r²SCAN run on Sr5Ag2In (No. 69), Ba substitutional on Sr (9-fold site), 1 in 20 finished: lattice parameter a = 12.16 angstrom, lattice constant b = 12.21 angstrom, unit cell dimension c = 15.97 angstrom, average distance from the dopant site to its 9 nearest neighbors = 3.760 angstrom, relative change in volume per atom = 0.818 %
PBEsol run on DyNi4Cd (No. 216), In substitutional on Cd, 1 in 4 (remark: not the ground state) finished: lattice parameter a = 6.912 angstrom, average distance from the dopant site to its 16 nearest neighbors = 2.897 angstrom, relative change in volume per atom = 0.251 %
r²SCAN run on ordered Mg0.6Hg0.4Se (No. 119) finished: lattice parameter a = 4.283 angstrom, unit cell dimension c = 30.04 angstrom
r²SCAN run on Hf5Te4 (I4/m), Re substituting for Hf (12-fold site), 1 in 15 finished: lattice parameter a = 10.67 angstrom, unit cell dimension c = 3.808 angstrom, average distance from the dopant site to its 12 nearest neighbors = 3.034 angstrom, relative change in volume per atom = -0.446 %